Computed values

Within r2SCAN+rVV10//rev-vdW-DF2, the reaction CH2C(O)CHC(O)O* → CHC(O)CHC(O)O* + H* on Rh(100) (remark: not checked against measurements) is found to have a reaction energy (each species adsorbed separately) of 0.27 eV. the reaction H2O* → OH* + H* on Ir(211) precovered with 1.6 acac per nm² (1.82 nm² cell, acac: acetylacetonate) was studied in rev-vdW-DF2 (remark: not checked against measurements; the layer rearranges into a lower form than its reference; the layer has a lower arrangement that the search missed; the search may have missed a lower arrangement of the layer), where its reaction energy (each species adsorbed separately) equals -0.52 eV.